Simulation summary

We ran r2SCAN on tetragonal TlF (P4/nmm) and found that its magnetic moment is 0.00 μB/atom.
We ran HSEsol on K$_{8}$Ba$_{8}$Nb$_{8}$PoS$_{31}$ (Pm) and found that its atomic volume is 28.4 Å3/atom.
We ran r2SCAN on orthorhombic CaBiZnO6As (Pnma, orthorhombic) and found that its formation enthalpy is -1.91 eV/atom.
When a (212)-oriented Ni$_{2}$Cu$_{2}$Zn$_{3}$Ge surface (Pmmn) is calculated with r2SCAN (remark: on (212), next to Cu, Ni and Zn), the r2SCAN dissociative adsorption energy of H$_{2}$ (adjacent fragments) is -0.81 eV.